DFT results

Within DFT (r2SCAN), a (100) film of Rh2InSn (about 9 Å thick ({110} on the underlying cubic axes), with Ga for the outermost In) is found to have a work function Φ of 4.7 eV.

Within DFT-PBEsol, the (100) surface of Ag2CuSnSe4 (I-4) (8.8 Å film) is found to have a work function Φ of 5.1 eV.

The (100) face of HfZrCoSi2 (I-4m2) (7.6 Å thick film) was studied in optB86b-vdW, where its work function Φ equals 4.3 eV.

Within r2SCAN+SOC, the (010) face of PdIn2 (Fddd) (4.9 Å thick film) is found to have a work function Φ of 4.2 eV.

The (010) face of Fe3CoNi6 (P21/m) (4.0 Å thick film) was studied in DFT (r2SCAN), where its work function Φ equals 4.9 eV.

The (10-10) face of Ba7Sr4Ca (P-3m1) (11.7 Å thick film) was studied in r2SCAN+D3(BJ)-ATM, where its work function Φ equals 2.4 eV.

Within HSEsol, the (101) surface of Zr4CuGa (P4/mcc) (6.1 Å film) is found to have a work function Φ of 3.6 eV.

Within vdW-DF2, the (110) face of Sc3Zr (P4/mmm) (4.5 Å thick film) is found to have a work function Φ of 3.4 eV.